We ran LAK on hexagonal B₂Co₃Y (#191) and found that its density of electronic states g(E) within roughly 0.2 eV on either side of the Fermi level is 0.505 states/eV per atom.
We ran DFT (LDA) on orthorhombic ordered Sn₀.₁₂₅Ge₀.₆₂₅Si₀.₂₅ (#35) (+4.5% biaxial strain parallel to (001), zero out-of-plane strain) and found that its density of electronic states g(E) within roughly 0.2 eV on either side of the Fermi level is 0.052 states/eV per atom, its energy relative to the unstrained structure is 43.42 meV atom⁻¹ and its ⟨σ∥⟩ (tension positive) is 6.003 GPa.
When MoP (P-6m2) (+2% biaxial strain in the (11-20) plane) is calculated with BLYP, the density of electronic states g(E) within roughly 0.2 eV on either side of the Fermi level is 0.468 states/eV per atom, the mean Fermi velocity ⟨vF⟩ is 5.304 10⁵ m/s, the direction-averaged Drude plasma frequency is 4.953 eV, the product of resistivity and electron mean free path, averaged over directions is 11.95 10⁻¹⁶ Ω m², the energy relative to the unstrained structure is 14.86 meV atom⁻¹ and the ⟨σ∥⟩ (tension positive) is 7.606 GPa.
When orthorhombic AlCoRu (#63) (-1.6% (001) biaxial strain) is calculated with hybrid DFT (HSE06), the density of electronic states g(E) within roughly 0.2 eV on either side of the Fermi level is 0.308 states/eV per atom, the spin polarization near EF is -17.92 %, the largest single-site spin moment (m_max) is 2.272 Bohr magnetons, the energy relative to the unstrained structure is 8.386 meV atom⁻¹ and the ⟨σ∥⟩ (tension positive) is -6.564 GPa.